Computed values

crystal  system  method  remark  result
clean W(110)  reaction HfCp2Cl2 → Hf(C5H5)2Cl* + Cl* (HfCp2Cl2 = dichlorobis(cyclopentadienyl)hafnium) at a full inhibitor layer of butanethiol (bound by BuSH → C4H9S* + ½ H2; 6.1 per nm²), in-plane cell area 1.48 nm², pressure of the gas 10 Pa  transition-state theory on optB88-vdW//r²SCAN+rVV10  not checked against measurements; a structure isn't fully relaxed; a surface atom is drawn up, over an unknown barrier; from a constrained structure, not a true saddle; its electronic state is in doubt; the final products' energy is unknown; with estimated vibrations  log10 of the site-normalised net rate (s⁻¹) at 150 °C, parallel reactions not considered -85.2; log10 of the site-normalised net rate (s⁻¹) at 250 °C, parallel reactions not considered -69.3; log10 of the site-normalised net rate (s⁻¹) at 350 °C, parallel reactions not considered -58.4
clean Rh(111)  full inhibitor layer of aniline (bound by aniline → C6H6N* + ½ H2), inhibitor coverage 3.0 nm⁻² (molecules), 0.99 nm² cell  rev-vdW-DF2//r²SCAN+rVV10  r2SCAN+rVV10 missed its lab check on layers' densities and losses; its electronic state is in doubt  average energy change of the reaction per molecule -1.25 eV